monoclinic HfO2 (space group P21/c), ruthenium-for-hafnium substitution (Ru_Hf), μ_tot(q = -3) = 1 μB, μ_tot(q = -4) = 0 μB, q = -3 in a metastable atomic configuration by DD-r2SCAN (remark: one charge is never the lowest (negative U); a lower electronic state was found; such values missed their lab check) -> vertical optical ionization energy, electron to the conduction band, initial charge state -4 3.01 eV
α-quartz SiO2 (space group P3221), F on O's site, net spin 0 μB at charge +1 and 1 μB at charge 0 by HSE (remark: one charge is never the lowest (negative U); such energies were too low in their lab check) -> vertical optical ionization energy, electron to the conduction band, initial charge state 0 5.57 eV, vertical emission energy for recombination of a valence band hole with the defect in charge state 0 2.25 eV